We ran evGW@r2SCAN on O6Sb2SnSr [#146] (+1.5% axial strain in the [0001] direction) and found that its computed smallest direct gap is 5.295 eV.

We ran OFR2 on As3Au2Ba3Pt [#155] and found that its formation energy is -1.04 eV/atom.

When hafnium monosilicide [#194] is calculated with HSE, the density of states within about 0.2 eV of the Fermi level is 0.116 states/eV per atom.

When GaMgSc [#194] is calculated with GGA-PBEsol, the formation energy is -0.47 eV/atom.

When GaNb6Pt [#200] is calculated with PBEsol+DMFT, the largest lasting moment of a d shell in the paramagnet is 0.191 μB, the largest instantaneous moment of a d shell is 1.741 μB and the mass enhancement of the quasiparticles is 1.139.

We ran HSE on As2Li6O6SSe [#146] and found that its formation energy is -1.25 eV/atom.

When HgLaMg2P3 [#194] is calculated with HSE, the computed smallest direct gap is 0.471 eV, the hole mass (harmonic mean over directions) is 0.070 m_e, the shear modulus (Hill average) is 35.21 GPa, the Young's modulus (Hill average) is 89.76 GPa, the elastic constant C11 is 137.5 GPa and the elastic constant C12 is 50.18 GPa.

When nitrous oxide [#62] is calculated with PET-OMAD-S+D3(BJ) (machine-learned potential) (remark: without LO-TO splitting), the highest zone-center phonon is 2336 cm-1.

We ran vdW-DF2 on Hf2TiSe3S3 [P1] and found that its hole mass (harmonic mean over directions) is 0.376 m_e and its energy of mixing from Hf2TiSe6 and Hf2TiS6 in the R-3 structure is 0.949 meV/atom.

When rock salt calcium oxide (-0.8% equibiaxial strain in (111)) is calculated with rigid-ion Morse (force field), the energy relative to the unstrained cell is 1.005 meV/atom and the mean in-plane stress, positive in tension is -1.493 GPa.

When AuBa2Sb [#123] is calculated with HSE (remark: doubtful: it includes the strain energy of another functional's geometry), the formation energy is -0.94 eV/atom.

When germanium disulfide [#58] is calculated with vdW-DF2, the computed band gap is 0.63 eV. As measured, GeS2 (amorphous) has an optical gap of 3.15 eV.